Calculations on the Ge(Si)-Zn(Si) associate in diamond cubic Si (Fd-3m, #227) (charge -1, spin 1/2, about Cs symmetry, nucleus: Si with 4 Si at 2.35 to 2.36 Å, 3.81 Å from the atom with the most spin) with r2SCAN on HSE06 geometries (remark: sensitive to the k-mesh; the isotropic part lacks core polarization) yield a ²⁹Si Fermi contact term of -18.2 MHz and a b(²⁹Si) (A∥ = a + 2b) of -4.47 MHz.